Computed values

zinc at the (11$\bar{2}$2)[1$\bar{1}$00] symmetric tilt grain boundary in hcp ruthenium, Γ = 1/0.95 atoms/nm²
functional: r²SCAN
remark: not checked against measurements; the host has moments that may be an artifact
ΔE$_{seg}$,FS from substitutional bulk Ru, minimum-energy site on either fracture surface, negative if bound: -1.59 eV